First-principles data

formula & case & method & remark & result \\
\hline
tetragonal (P42/nmc) ZrO2 with Mg on 3.12% of the cation sites and W on 3.12% of the cation sites & stress-free, one quasi-random Zr30MgWO64 cell & r2SCAN & the same calculation in r2SCAN+rVV10 missed its lab check & energy relative to the polar Pca21 phase 16.1 meV per formula unit \\
HfO2 (polar orthorhombic, No. 29) doped with Mg and W on 6.25% and 6.25% of the cation sites respectively & 0 GPa, Hf28Mg2W2O64 quasirandom supercell, single configuration & LDA & not checked against measurements & theoretical band gap (counting any defect levels) 2.5 eV \\